When wurtzite Al0.75Sc0.25N with Hf on 6.25% of the cation sites and compensating vacancies on 2.08% of the cation sites (stress-free, one quasi-random Al32Sc12Hf3N48 cell) is calculated with r²SCAN+rVV10, the static dielectric constant perpendicular to c at fixed strain is 9.45 and the ε∥(0) for E ∥ c at fixed strain is 14.90.
When wurtzite AlN with Mg on 25% of the cation sites and Ti on 25% of the cation sites (stress-free, one quasi-random Al24Mg12Ti12N48 cell) is calculated with DFT-PBEsol, the static dielectric constant perpendicular to c at fixed strain is 10.51 and the ε∥(0) for E ∥ c at fixed strain is 13.41.
We ran DFT (LDA) on Gd-substituted wurtzite AlN (33.3% cation-site substitution) ((0001) growth plane, +2% biaxial strain, disorder represented by a single quasi-random Al32Gd16N48 supercell) (remark: not checked against measurements) and found that its static dielectric constant perpendicular to c at fixed strain is 11.48 and its ε∥(0) for E ∥ c at fixed strain is 15.31.
When wurtzite GaN with 41.7% Sc on the cation sublattice, the Sc atoms filling neighboring basal planes in turn (relaxed lattice, Ga28Sc20N48 simulation cell) is calculated with DFT (LDA) (remark: not checked against measurements), the static dielectric constant perpendicular to c at fixed strain is 11.45 and the ε∥(0) for E ∥ c at fixed strain is 12.56.
We ran DFT (LDA) on Gd-substituted wurtzite Al0.83Sc0.17N (8.33% cation-site substitution) (cell and ions relaxed to zero stress, single Al36Sc8Gd4N48 SQS cell) and found that its static dielectric constant perpendicular to c at fixed strain is 9.75 and its ε∥(0) for E ∥ c at fixed strain is 12.77.
We ran r²SCAN+rVV10 on Be-substituted wurtzite ZnO (25% cation-site substitution) ((0001) growth plane, +3% biaxial strain, disorder represented by a single quasi-random Zn36Be12O48 supercell) (remark: not checked against measurements) and found that its static dielectric constant perpendicular to c at fixed strain is 9.67 and its ε∥(0) for E ∥ c at fixed strain is 10.34.
We ran r²SCAN+rVV10 on Lu-substituted wurtzite AlN (33.3% cation-site substitution) ((0001) growth plane, -3% biaxial strain, disorder represented by a single quasi-random Al32Lu16N48 supercell) (remark: not checked against measurements) and found that its static dielectric constant perpendicular to c at fixed strain is 9.13 and its ε∥(0) for E ∥ c at fixed strain is 10.79.
We ran DFT-PBEsol on wurtzite Al0.83Sc0.17N with In on 2.08% of the cation sites (stress-free, one quasi-random Al39Sc8InN48 cell) and found that its static dielectric constant perpendicular to c at fixed strain is 9.23 and its ε∥(0) for E ∥ c at fixed strain is 11.57.
When Lu-substituted wurtzite GaN (16.7% cation-site substitution) ((0001) growth plane, -2% biaxial strain, disorder represented by a single quasi-random Ga40Lu8N48 supercell) is calculated with DFT-r2SCAN (remark: not checked against measurements), the static dielectric constant perpendicular to c at fixed strain is 9.72 and the ε∥(0) for E ∥ c at fixed strain is 11.21.
When Zn-Hf co-doped wurtzite AlN with 8.33% Zn and 8.33% Hf on the cation sites ((0001) growth plane, 0% biaxial strain, disorder represented by a single quasi-random Al40Zn4Hf4N48 supercell) is calculated with DFT-r2SCAN (remark: not checked against measurements), the static dielectric constant perpendicular to c at fixed strain is 8.58 and the ε∥(0) for E ∥ c at fixed strain is 11.41.
We ran r²SCAN+rVV10 on wurtzite Al0.83Sc0.17N with In on 4.17% of the cation sites (stress-free, one quasi-random Al38Sc8In2N48 cell) and found that its static dielectric constant perpendicular to c at fixed strain is 8.78 and its ε∥(0) for E ∥ c at fixed strain is 10.90.
We ran r²SCAN+rVV10 on Gd-substituted wurtzite GaN (33.3% cation-site substitution) ((0001) growth plane, +1% biaxial strain, disorder represented by a single quasi-random Ga32Gd16N48 supercell) (remark: not checked against measurements) and found that its static dielectric constant perpendicular to c at fixed strain is 12.20 and its ε∥(0) for E ∥ c at fixed strain is 15.76.